Calculated properties

Calculations on W₃AgRh₈ [P1] (distant pair) with r2SCAN yield a shortest Ag···Ag pair distance d_min of 4.398 Å.

With r2SCAN, we obtain for BaNb6AgO9 [I212121] (far pair) a shortest Ag···Ag pair distance d_min of 5.277 Å.

Calculations on AgPd₁₁Cu₄B₂ [Pm] (near pair) with r2SCAN yield a shortest Ag···Ag pair distance d_min of 2.784 Å.

Calculations on Zn₈AgSe₉ [Cm] (intermediate pair) with r2SCAN yield a shortest Ag···Ag pair distance d_min of 5.666 Å.

With r2SCAN, we obtain for Mg₇AgSi₄ [P1̄] (near pair) a shortest Ag···Ag pair distance d_min of 2.915 Å.

Calculations on Ni₇AgB₄ [Amm2] (distant pair) with r2SCAN yield a shortest Ag···Ag pair distance d_min of 4.344 Å.